Calculated properties

## Ru$_8$SiGe$_7$ in R3
PBE0 results
remark: doubtful: it includes the strain energy of another functional's geometry
energy of mixing ΔE$_{mix}$ (reference states: RuSi and RuGe, both in space group P213): 5.669 meV/atom